According to r2SCAN with the RPA's correction, neutral V_Al in tetragonal Al2LaZn2 (I4/mmm, #139) has a RPA-corrected E_f(V_Al) of 2.13 eV.

At the r2SCAN with the RPA's correction level, neutral V_Al in tetragonal Al3LaPt (I4mm, #107) shows a RPA-corrected E_f(V_Al) of 2.41 eV.